Calculated properties

Q: What does a mean-field microkinetic model on r2SCAN+rVV10//rev-vdW-DF2 (worse than guessing on published processes) give for Cu thermal ALD on the Cu(111) surface with Cu(acac)2 as the precursor and Al(CH₃)₃ as the co-reactant (doses: 10 Pa for 2 s then 100 Pa for 10 s, with 5 s purges, acac: acetylacetonate) (remark: this model missed its lab check; the precursor already loosens a ligand as it lands; the model has no sink for the precursor's carbon, so any that stays limits growth; self-limited growth, with solid Al2O3 favoured)?
A: The net growth per cycle of copper at a deposition temperature of 200 °C is 2.0 atoms/nm².